La2PtAuAl6 [Cm], (010) surface, 8.7 Å film | GGA-PBEsol | workfunction 4.03 eV
theta-Al2Cu [I4/mcm], (100) surface, 5.9 Å film | PW91 | workfunction 4.52 eV
Ir (iridium), (111) facet, 6.7 Å thick film | BLYP | workfunction 5.05 eV [expt.: work function 5.76 eV (fcc, single crystal, (111) face, field emission retarding potential)]
NiRuGe₂(010) slab [Pmn2₁, No. 31], 16.8 Å thick film | GGA-PBEsol | workfunction 4.58 eV